{"compound": "4H-SiC", "system": "Au replacing Si, 4H polytype, hexagonal (h) Si site, charge -1, 2 unpaired electrons, no free-carrier scattering, 1e20 defects/cm³", "method": "PBEsol (partly with r2SCAN force constants) + T-matrix and Boltzmann transport", "remark": "the same calculation in r2SCAN missed its lab check on dopants that give free carriers; leaves out scattering by the defect's spin or reorientation; from a small supercell, whose images affect the defect strongly; rough, as its distortion may be an artifact of one k-point; the force constants are rough; sensitive to a small gap between the defect's levels", "mean rate of pure mass-difference scattering of phonons by defects at 2 THz [ns⁻¹]": 5.2, "mean rate of pure mass-difference scattering of phonons by defects at 3 THz [ns⁻¹]": 80, "mean rate of pure mass-difference scattering of phonons by defects at 4 THz [ns⁻¹]": 800, "mean rate of pure mass-difference scattering of phonons by defects at 6 THz [ns⁻¹]": 110, "mean rate of pure mass-difference scattering of phonons by defects at 8 THz [ns⁻¹]": 60, "mean rate of pure mass-difference scattering of phonons by defects at 12 THz [ns⁻¹]": 67}